Simulation summary

Pt4Ag5 [I4/mmm] / DFT (r2SCAN) / bulk modulus K: 159 GPa
CuGeAsS [Pmn21] / DFT (r2SCAN) / bulk modulus K: 76 GPa
Ag2SnSe2S [No. 36] / DFT (r2SCAN) / bulk modulus K: 47 GPa
Nb36Ga17SiC18 [No. 187] / DFT (r2SCAN) / bulk modulus K: 189 GPa
Cd3PCl3 [No. 164] / r2SCAN+rVV10 / bulk modulus K: 42 GPa
Hf2Zr3In3 [No. 71] / DFT (r2SCAN) / bulk modulus K: 105 GPa
PbTb4Te3 [Pm-3m] / r2SCAN+rVV10 / bulk modulus K: 68 GPa
BaPt5 [No. 191] / DFT (r2SCAN) / bulk modulus K: 165 GPa
Sb(BF4)F4 [No. 14] / r2SCAN+rVV10 / bulk modulus K: 12 GPa
Hf2Fe3Co [No. 194] / DFT (r2SCAN) / bulk modulus K: 155 GPa
Ti3SnC2 MAX phase [P63/mmc] / DFT (r2SCAN) / bulk modulus K: 170 GPa
Nd2Rh4In3 [No. 64] / DFT (r2SCAN) / bulk modulus K: 119 GPa